Computed values

the reaction cyclo[C(CH)CHCHCHCH]* + O* → cyclo[C(C)CHCHCHCH]* + OH* on Ru(0001); harmonic transition-state theory on optB88-vdW//rev-vdW-DF2 (remark: the same calculation in rev-vdW-DF2 missed its lab check on barriers); common logarithm of the rate constant of the forward reaction in s⁻¹ per site, at 200 °C and unit coverages: -1.6; common logarithm of the rate constant of the forward reaction in s⁻¹ per site, at 300 °C and unit coverages: 1.0; common logarithm of the rate constant of the forward reaction in s⁻¹ per site, at 400 °C and unit coverages: 2.8; log10 of the reverse rate coefficient in s⁻¹ per surface site at 300 °C, for unit coverages of the reacting species: 4.8
the reaction Mo(PhEt)2* → Mo(cyclo[C(CHCH3)CHCHCHCHCH])(PhEt)* + H* on Mo(321), PhEt: ethylbenzene; harmonic transition-state theory on rev-vdW-DF2 (remark: this method missed its lab check on barriers); log10 of the rate constant of the forward reaction in s⁻¹ at 200 °C: 9.4; log10 of the rate constant of the forward reaction in s⁻¹ at 300 °C: 9.9; log10 of the rate constant of the forward reaction in s⁻¹ at 400 °C: 10.3; log10 of the probability of reaction per surface impingement from the gas at 300 °C: 0.0
elementary step CH3C(N)CH2O* + O* → CH3C(N)CHO* + OH* on Cu(111); harmonic transition-state theory on RPBE//rev-vdW-DF2; common logarithm of the rate constant of the forward reaction in s⁻¹ per site, at 200 °C and unit coverages: 6.0; common logarithm of the rate constant of the forward reaction in s⁻¹ per site, at 300 °C and unit coverages: 7.1; common logarithm of the rate constant of the forward reaction in s⁻¹ per site, at 400 °C and unit coverages: 7.9; log10 of the reverse rate coefficient in s⁻¹ per surface site at 300 °C, for unit coverages of the reacting species: 2.2
elementary step acac* + CH3OH* -> Hacac* + CH3O* on the Rh(211) surface, Hacac: acetylacetone (enol), acac: acetylacetonate; harmonic transition-state theory on RPBE//rev-vdW-DF2; common logarithm of the rate constant of the forward reaction in s⁻¹ per site, at 200 °C and unit coverages: 4.4; common logarithm of the rate constant of the forward reaction in s⁻¹ per site, at 300 °C and unit coverages: 5.6; common logarithm of the rate constant of the forward reaction in s⁻¹ per site, at 400 °C and unit coverages: 6.5; log10 of the reverse rate coefficient in s⁻¹ per surface site at 300 °C, for unit coverages of the reacting species: 5.1
SiH2Cl(ads) → SiHCl(ads) + H(ads) on the Ir(111) surface; harmonic transition-state theory on rev-vdW-DF2 (remark: this method missed its lab check on barriers; the saddle is mainly another motion than the bond's breaking); log10 of the rate constant of the forward reaction in s⁻¹ at 200 °C: 11.8; log10 of the rate constant of the forward reaction in s⁻¹ at 300 °C: 11.9; log10 of the rate constant of the forward reaction in s⁻¹ at 400 °C: 12.0; log10 of the reverse rate coefficient in s⁻¹ per surface site at 300 °C, for unit coverages of the reacting species: 3.6
the reaction SiBrCl* → SiBr* + Cl* on Si-terminated C49-TiSi2(021) (axes a < c < b); harmonic transition-state theory on rev-vdW-DF2 (remark: this method missed its lab check on barriers); log10 of the rate constant of the forward reaction in s⁻¹ at 200 °C: 8.1; log10 of the rate constant of the forward reaction in s⁻¹ at 300 °C: 8.8; log10 of the rate constant of the forward reaction in s⁻¹ at 400 °C: 9.4; log10 of the reverse rate coefficient in s⁻¹ per surface site at 300 °C, for unit coverages of the reacting species: 2.5
the reaction Ni(CH3C(CH2)CH3)Cl* → NiCl* + CH3C(CH2)CH3* on Al/Ni-terminated NiAl(110); harmonic transition-state theory on rev-vdW-DF2 (remark: this method missed its lab check on barriers; only an estimate, as no saddle converged); log10 of the rate constant of the forward reaction in s⁻¹ at 200 °C: -0.6; log10 of the rate constant of the forward reaction in s⁻¹ at 300 °C: 1.9; log10 of the rate constant of the forward reaction in s⁻¹ at 400 °C: 3.6; log10 of the reverse rate coefficient in s⁻¹ per surface site at 300 °C, for unit coverages of the reacting species: 6.9